Simulation summary

* hexagonal Sc3CoIn3Ge2 (space group P-62m), (10-10) surface, 12.1-Å-thick slab: r²SCAN density of states within about 0.2 eV of the Fermi energy 0.490 states/eV per atom
* PdPtCu2 (space group P4/mmm): GGA-PBEsol (remark: doubtful: the cell and its end members may not have kept one structure) mixing enthalpy with respect to Pm-3m PdCu and Pm-3m PtCu -11.56 meV atom⁻¹
* FeIrB, (100) film, around 8 Å in thickness, indices relative to the ordered structure's axes, outermost Fe exchanged for Ru: GGA-PBEsol magnetization M 0.71 μB/atom
* monoclinic LaAs5 (space group P21/m), neutral La vacancy (V_La), 36-atom simulation cell: LDA theoretical ε(lowest unoccupied) − ε(highest occupied) 0.000 eV
* B11 TiAu, Mo-on-Au substitution (Mo_Au), 1 of 16 replaced: HSE12s density of states within about 0.4 eV of the Fermi energy 0.416 states/eV per atom
* hexagonal SrIn5 (space group P6/mmm), (10-10) surface, 9.0-Å-thick slab: HISS work function Φ 3.90 eV
* zinc-blende CdSe, (110) surface, 6.5-Å-thick slab: r²SCAN γ_surf 0.39 J/m^2
* hexagonal VMo2CrN4 (space group P-6m2), Nb-on-Mo substitution (Nb_Mo), 1 of 8 replaced: MGGAC density of states within about 0.4 eV of the Fermi energy 0.475 states/eV per atom
* beta-Co2As2O7 (space group C2/m): PBEsol+DMFT largest local d moment surviving at long times in the paramagnet 2.921 Bohr magnetons, maximum instantaneous local moment of a d shell 2.936 Bohr magnetons
* Pd12AgSn3 (space group P4/mmm), In substituting for Sn (site 1 of 2), 1 in 6: HSE ΔE_sub 0.20 eV
* hexagonal VMo3N4 (space group P-6m2), neutral H interstitial (H_i), 32-atom simulation cell: LDA density of states within about 0.4 eV of the Fermi energy 0.391 states/eV per atom
* trigonal Hf3Zr3RhSb2 (space group P31m): r²SCAN a-axis length 7.816 Å, unit-cell edge length c 3.634 Å
* monoclinic Sn2S3Se (space group Cm), As-on-S substitution (As_S) (site 3 of 3), 8.33% As substitution: r2SCAN+D3(BJ) a-axis length 13.69 Å, b 3.710 Å, unit-cell edge length c 6.412 Å, mean distance between the dopant and its 3 nearest neighbours 2.712 Å, relative change in volume per atom 0.368 %
* tetragonal Sr14CaMg (space group P4/mmm), neutral Sr vacancy (V_Sr) (site 4 of 5), 32-atom simulation cell: HSE density of states within about 0.4 eV of the Fermi energy 1.065 states/eV per atom
* tetragonal YSc4Pd5 (space group P4/mmm), (101) surface, 13.0-Å-thick slab: r2SCAN+SOC (remark: doubtful: it includes the strain energy of another functional's geometry) γ_surf 1.59 J/m^2
* hexagonal Fe2Co3 (space group P-6m2), Ir-on-Co substitution (Ir_Co) (site 4 of 4), 16.7% Ir substitution: optB86b-vdW density of states within about 0.4 eV of the Fermi energy 1.522 states/eV per atom, degree of spin polarisation around EF -18.84 %, total spin moment ms of the cell 17.55 Bohr magnetons, maximum atom-resolved spin moment 2.435 Bohr magnetons